Compound; Space group; System; Functional; Remark; Mean phonon scattering rate at 2 THz due solely to defect-induced IFC changes [ns⁻¹]; Mean phonon scattering rate at 3 THz due solely to defect-induced IFC changes [ns⁻¹]; Mean phonon scattering rate at 4 THz due solely to defect-induced IFC changes [ns⁻¹]; Mean phonon scattering rate at 6 THz due solely to defect-induced IFC changes [ns⁻¹]; Mean phonon scattering rate at 8 THz due solely to defect-induced IFC changes [ns⁻¹]; Mean phonon scattering rate at 12 THz due solely to defect-induced IFC changes [ns⁻¹]
4H-silicon carbide; P6₃mc; selenium replacing carbon, 4H phase, 1×10²⁰ cm⁻³ defects on C h sites, charge state +2, without free-carrier scattering; r2SCAN + T-matrix and Boltzmann transport; "this method missed its lab check on dopants that give free carriers; the defect's scattering is probably a little low"; 0.052; 0.27; 0.94; 7.3; 89; 64